DFT results

The neutral Ir vacancy in Ba₂IrAgN (P4/mmm) (30-atom cell) was studied in DFT-PBEsol, where its density of states N(E) averaged over approximately E_F ± 0.4 eV equals 0.467 states/eV per atom.